[ωB97M-V/C-PCM//B3LYP-D4] Si-O scission by HF₂⁻(aq) in SiF₃-OZr(OH)₃ (Zr silicate cluster), with 3 extra explicit water molecules and 1 M etchant, via an associative route (remark: this method missed its lab check; the metal has fewer neighbors than in many solids, so may react far more easily than its film; the metal may hold too few waters; forms with a further bridge, which can be much lower, were left out): ΔG‡ at 25 °C (maximum rise in G from the reactants or any prior minimum) = 51.2 kJ/mol, log10 of the pseudo-first-order Eyring rate constant per bond in s⁻¹ at 25 °C and 1 mol/L etchant = 3.8